Pd atom occupying an Ta site in amorphous Ir45Ta55, mean over sites by PBEsol on r2SCAN geometries (remark: not checked against measurements; a learned potential made the glass; only 1 site gave a value; sites were chosen for an easy hop of the host's atom) → E_bind to an adjacent Ta vacancy (> 0 for attraction) -0.36 eV, Em (hop into adjacent Ta vacancy) 0.32 eV
gaseous GaCl2(NC4H8), name: dichloro(pyrrolidino)gallium by G0W0@ωB97X-D3(BJ)//ωB97X-D3(BJ) (remark: not checked against measurements) → binding energy of occupied level 20, counted from the highest, with levels of like energy grouped 24.5 eV, binding energy of occupied level 21, counted from the highest, with levels of like energy grouped 25.0 eV, binding energy of occupied level 22, counted from the highest, with levels of like energy grouped 27.1 eV, binding energy of occupied level 23, counted from the highest, with levels of like energy grouped 27.3 eV, binding energy of occupied level 24, counted from the highest, with levels of like energy grouped 27.3 eV, binding energy of occupied level 25, counted from the highest, with levels of like energy grouped 28.5 eV
P on Si's site with added H near the interface of pseudomorphic Si0.5Ge0.5 on Si(001), 3.4 Å into the Si from interface 1 by DFT-r2SCAN (remark: one site in one model; the passivant doesn't stay bonded at the defect; its depth differs with its charge; this method missed its lab check) → relaxed Si-H bond length, charge 0 1.632 Å, harmonic Si-H bond-stretching frequency, q = 0 1309 cm-1, harmonic Si-D stretch wavenumber at charge state 0 942 cm-1, anharmonic ν(Si-D), q = 0 875 cm-1
4H-SiC (P63mc), Mg_Si–Mg_Si center, 4H polytype, charge -1, spin 3/2, on the hexagonal site of Si and the quasi-cubic site of Si, about C1 symmetry, nucleus: C with 3 Si at 1.85 to 1.86 Å and 1 Mg at 2.15 Å, 3.49 Å from the atom with the most spin by r2SCAN on HSE06 geometries (remark: in a test radical the isotropic part was over 25% off the all-electron value) → A_iso(¹³C) 22.2 MHz, anisotropic ¹³C HFC A_aniso (A∥ = A_iso + 2A_aniso) 14.5 MHz
α-cristobalite SiO2(101) slab with 4.9 single Si–OH groups per square nanometer of surface, reaction O-SiH2(NHtBu)* + NH2 → O-SiH(NHtBu)* + NH3 (hydrogen abstraction by a radical; following O-H* + SiH2(NHtBu)2 → O-SiH2(NHtBu)* + tBuNH2; the grafted Si is bonded to one O of the surface), 1.63 nm² cell by HSE06-D3(BJ)//r2SCAN+rVV10 (remark: not checked against measurements; no other adsorption site was searched) → energy of adsorption of the unreacted species (exothermic taken as negative) -0.50 eV
amorphous In2O3 (a-In2O3), O atom (bonded to 4 In at 2.09 to 2.27 Å) (the higher in coupling of 2 such), defect-free, quenched sample 7 by LAK on r2SCAN geometries (remark: such values missed their lab check; a learned potential made the glass) → oxygen-17 quadrupolar coupling C_Q 3.95 MHz
gas-phase dissociative electron attachment e⁻ + BCl2(OPh) → BCl2⁻ + OPh by CCSD(T)//ωB97X-D3(BJ) (remark: not checked against measurements) → 0 K thermochemical limit for the reaction 3.57 eV
HfZrO4 (Pc), S on O's site, on the O site with 2 Hf + 2 Zr neighbours at a mean 2.19 Å, net spin 0 μB at charge +4 and 1 μB at charge +3, in a metastable form at charge +3 by DFT-r2SCAN (remark: it has rearranged away from the named sites; one charge is never the lowest (negative U); such energies were too low in their lab check) → vertical transition energy for radiative electron capture, initial charge state +4 0.55 eV
adsorbed Cl atom on the Si-terminated (110) surface of Mo3Si carrying 8.9 preadsorbed Si per nm², 1.35 nm² cell by optB88-vdW//rev-vdW-DF2 (remark: the same calculation in rev-vdW-DF2 missed its lab check on clean surfaces) → adsorption energy (negative values indicate binding) -3.51 eV, shift in adsorption energy vs. the clean surface (positive if weaker) -0.19 eV
one O2 molecule on free-standing monolayer h-BN with a triangular 16-atom hole (ten B and six N) whose 12 rim atoms are replaced by O, the relaxed defect's two sides differ, and one is called the upper, in its physisorption well on the upper side by r2SCAN+rVV10 → height of its centre of mass above the sheet's mid-plane 0.27 Å, in-plane c.m. offset from the middle of the defect 0.11 Å, tilt angle of the molecular axis from the sheet normal 90 degrees, QTAIM charge of the molecule -0.01 e, shortest distance from the molecule's O to the sheet's O 3.24 Å, min. r(O_mol···B_sheet) 3.82 Å
CH3CH2I(ads) → CH3CHI(ads) + H(ads) on acetylacetonate-covered Ir(111) (3.1 ligands/nm²), 1.61 nm² cell, acac: acetylacetonate by harmonic transition-state theory on r2SCAN+rVV10//rev-vdW-DF2 (remark: the same calculation in rev-vdW-DF2 missed its lab check on clean surfaces' barriers; the layer has a lower arrangement that the search missed; the layer rearranges into a higher form than its reference, and a lower one may exist; the search may have missed a lower arrangement of the layer) → log10 of the rate constant of the forward reaction in s⁻¹ at 200 °C -6.6, log10 of the rate constant of the forward reaction in s⁻¹ at 300 °C -3.4, log10 of the rate constant of the forward reaction in s⁻¹ at 400 °C -1.2, log10 of the probability of reaction per impinging gas molecule at 300 °C, provided the layer does not block it -16.5
thermal ALD of ScSi on Sc/Si-terminated ScSi(010) (axes c < a < b) from Sc(MeCp)3, then SiCl4, then H2, doses: 10 Pa for 2 s then 100 Pa for 10 s then 100 Pa for 10 s, with 5 s purges by a mean-field microkinetic model on optB88-vdW//rev-vdW-DF2 (worse than guessing on published processes) (remark: this model missed its lab check; the model has no silicide that is richer in Si; growth from the precursor alone may be false; the precursor already loosens a ligand as it lands; the model has no sink for the precursor's carbon, so any that stays limits growth; some by-products' volatility is assumed; saturation is unsure, as dense layers rebuild the surface; no growth of ScSi, with solid Sc2C3 favoured; that may be false, as this functional puts deposition too far uphill) → net areal density of Sc atoms added per cycle at 400 °C 0.12 atoms/nm²
O-site N near the a-Al2O3/a-InGaZn4O7 interface, 1.0 Å into the amorphous InGaZn4O7 from interface 1, at a site bonded to 1 Al + 2 Ga + 1 Zn, Fermi level at the VBM of amorphous InGaZn4O7, against N2 molecules and O2 molecules by DFT-HSE06 (remark: one site in one model; includes a wider rearrangement of the stack; not converged with the cell's size; not checked against measurements) → defect formation energy E_f for q = +4 -0.05 eV
amorphous In-Ga-Zn-O (In:Ga:Zn = 3:2:1), O atom (neighbours In at 2.08 Å (which has 5 O), In at 2.12 Å (6 O), In at 2.15 Å (6 O), In at 2.18 Å (6 O)), defect-free, quenched sample 8, 1 eV broadening, energy scale calibrated to ZnO's measured peak by r2SCAN with a full core hole (remark: such values missed their lab check; a learned potential made the glass) → oxygen K-edge photoabsorption onset (defined by σ reaching 0.25 Mb) 532.00 eV, absorption-weighted mean photon energy ⟨E⟩ at the O K edge from 528 to 548 eV 538.69 eV, energy position of peak 1 of 3 in the O K-edge X-ray absorption near-edge structure 533.7 eV, O K-edge NEXAFS peak energy (2nd peak out of 3) 537.5 eV, photon energy at the 3rd of 3 O K-edge absorption maxima 542.2 eV
otherwise H-covered diamond(110), reaction H(g) + SiH3* → SiH2* + H2(g) (abstraction by a radical) at a surface C atom, a neighbouring C bears H, 1.07 nm² cell by RPBE//r2SCAN+rVV10 (remark: not checked against measurements) → precursor-state adsorption energy before reaction (negative = bound) 0.06 eV, reaction energy after desorption of the gaseous product, relative to the separated reactants -0.98 eV, product-complex energy relative to the separated reactants (products adsorbed, not yet desorbed) -0.96 eV, E_des of the gaseous product -0.03 eV
acid hydrolysis of the Si–O bond in the low-k organosilicate cluster model Si(CH3)(OH)2-OSiH3 by aqueous H3O⁺, 1 further explicit water, etchant at 1 mol/L, associative path by r2SCAN-D4/SMD//B3LYP-D4 (remark: this method missed its lab check; with so few waters the barrier may be far off) → ΔG‡ at 25 °C (maximum rise in G from the reactants or any prior minimum) 84.5 kJ mol⁻¹, log10 of the Eyring rate constant per bond (s⁻¹) at 25 °C and 1 M etchant -2.0
scission of surface-bound Ni(PF3)4 into surface-bound Ni(PF3)3 and PF3 on the Al/Ni termination of NiAl(110) by harmonic transition-state theory on optB88-vdW//rev-vdW-DF2 (remark: the same calculation in rev-vdW-DF2 missed its lab check on barriers) → log₁₀ of the surface reaction probability per collision from the gas phase at 300 °C -8.6
Ti3SiC2 (P63/mmc), oxygen trapped by the silicon vacancy, O next to 3 Ti, including the vacancy's formation, O taken from H2O with release of H2, removed Si referred to the pure element by RPBE on rescaled r2SCAN geometries (remark: not checked against measurements) → solution energy E_sol excluding zero-point energy 0.94 eV, energy of solution corrected for zero-point vibrations using r2SCAN frequencies 0.73 eV
Ni2Al3 (P-3m1), solute Hf atoms, rich limits set by the pure elements or spontaneous vacancies, ignoring other compounds by RPBE on r2SCAN geometries (remark: the same calculation in r2SCAN missed its lab check; may not be converged with the cell's size; this route is in doubt) → Ni-rich equilibrium activation enthalpy of diffusion via V_Ni, with its most stable site as the zero of energy 6.21 eV, Q (V_Ni mechanism, equilibrium, Al-rich, from the most stable site) 2.24 eV
cubic Y2O3, V_O–N_O center, charge 0, spin 1/2, about C1 symmetry, nucleus: Y with 4 O at 2.19 to 2.38 Å and 1 N at 2.20 Å, 3.71 Å from the atom with the most spin by DD-PBE0 on HSE06 geometries → net spin within the atom's Voronoi cell 0.116 electrons
amorphous In-Ga-Zn oxide (In:Ga:Zn = 2:3:1), O atom (bonded to 1 In, 2 Ga and 1 Zn at 1.88 to 2.42 Å), defect-free, quenched sample 3 by r2SCAN with semicore states (remark: such values missed their lab check; a learned potential made the glass) → oxygen-17 quadrupolar coupling C_Q 3.52 MHz
h-BN-like ZnS with 16.7% Ca substitution on the cation sublattice, layers constrained to be planar, stress-free, one quasi-random Zn40Ca8S48 cell by r2SCAN+rVV10 → mean Bader net atomic charge on zinc 1.00 e, mean Bader net atomic charge on calcium 1.50 e, mean Bader net atomic charge on sulfur -1.08 e
Ag solute at the (11-23)[1-100] STGB in hcp Ru, substituting for Ru, 3.63 solute atoms per nm² by r2SCAN + Landauer transport (remark: this method missed its lab check on pure metals' clean boundaries; may not be converged) → added area-specific resistance vs. the undoped boundary 0.028 fΩ m², RA product 0.677 fΩ m², mean electron reflection probability 54.1 %, area-normalised Landauer conductance, G/A 0.7989 ×10¹⁵ S/m²
Si (Fd-3m), interstitial ruthenium atom at the Frank partial dislocation bounding an extrinsic stacking fault, Burgers vector 1/3⟨111⟩, line along ⟨110⟩, fault plane (111), core structure: 5/7 ring, with every atom fourfold, one defect per 15.4 Å of line by DFT-r2SCAN (remark: not checked against measurements) → Fermi level above the bulk VBM at which the defect in the bulk changes between charge states 0 and -1 0.77 eV